InAgCa6 (P-6m2) | DFT (r2SCAN) | ΔEf -0.15 eV/atom
MgCu5O6 (Cm) | DFT (PBE) | ΔEf -0.78 eV/atom